Calculated properties

monoclinic Ag3Cu5O4 (space group Cm) by DFT (PBEsol) -> min. Ag–1NN distance 2.075 Å, d_max from Ag to its first coordination shell 2.122 Å
monoclinic Ag7CuNi4Sn4 (space group Pm) by DFT (PBE) -> min. Ag–1NN distance 2.688 Å, d_max from Ag to its first coordination shell 3.169 Å